Calculated properties

| Compound | System | Functional | Remark | Frequency of the soft mode polarized along a [cm^-1] | Frequency of the soft mode polarized along b [cm^-1] | Soft-mode frequency (E ∥ c) [cm^-1] | Soft-mode fraction of the ionic dielectric constant along a | Fractional soft-mode contribution to ε_ion along b | Δε_soft/ε_ion along c |
|---|---|---|---|---|---|---|---|---|---|
| Ruddlesden-Popper Sr5Ti4O13 with 2 Ti replaced by Zr per 2 formula units | lowest arrangement found, stress-free, space group Cc, the ideal Ruddlesden-Popper cell's axes a ≤ b | PBEsol | the same calculation in r2SCAN+rVV10 missed its lab check; the cell is polar, so this may be a frozen ferroelectric's response | 119 | 119 | 218 | 0.11 | 0.11 | 0.18 |
| perovskite-type BaTiO3 in which sodium replaces 1 of the barium atoms and niobium replaces 1 of the titanium atoms in 8 formula units | 1 SQS cell, unstressed, sp. gr. R3m, apc ≤ bpc ≤ cpc | r2SCAN+rVV10 | this method missed its lab check; the cell is polar, so this may be a frozen ferroelectric's response | 74 | 74 | 74 | 0.18 | 0.18 | 0.18 |
| (111)-stacked superlattice of perovskite-structured BaTiO3 and BaSnO3 | 1 and 1 cation planes in turn, stress-free, space group Fm-3m, pseudocubic axes a ≤ b ≤ c | PBEsol | the same calculation in r2SCAN+rVV10 missed its lab check | 141 | 141 | 141 | 0.23 | 0.23 | 0.23 |